Calculated properties

Q: What does a mean-field microkinetic model on RPBE//rev-vdW-DF2 (worse than guessing on published processes) give for thermal ALD of CuAl2 on Al-terminated θ-CuAl2(001) from Cu(hfac)(cod), then Al(N(CH3)2)3, then H2 (doses: 10 Pa for 2 s then 100 Pa for 10 s then 100 Pa for 10 s, with 5 s purges, cod: 1,5-cyclooctadiene, hfac: hexafluoroacetylacetonate) (remark: this model missed its lab check; the precursor already loosens a ligand as it lands; the model has no sink for the precursor's carbon, so any that stays limits growth; saturation is unsure, as dense layers rebuild the surface; no growth of CuAl2, with solid C favoured; that may be false, as this functional puts deposition too far uphill; not yet steady)?
A: The net Al loading per cycle at T = 400 °C is 0.079 atoms/nm² and the net Cu loading per cycle at T = 400 °C is 0.0083 atoms/nm².

Q: What does a mean-field microkinetic model on rev-vdW-DF2 (worse than guessing on published processes) give for thermal ALD of NiAl on Al-terminated NiAl(100) using NiCl2 followed by Al(N(CH3)2)3 and then H2 (doses: 10 Pa for 2 s then 100 Pa for 10 s then 100 Pa for 10 s, with 5 s purges) (remark: this model missed its lab check; growth may be false or begin too cold, as the functionals may put it too far downhill; growth from the precursor alone may be false; saturation is unsure, as dense layers rebuild the surface; by-products leave only because the model's crowding weakens their binding; self-limited growth, with solid C favoured; the amount may depend on the film's assumed reach; not yet steady; growth may be false, as a reactant would probably just condense)?
A: The net Al loading per cycle at T = 200 °C is 8.6 atoms/nm² and the net Ni loading per cycle at T = 200 °C is 6.5 atoms/nm².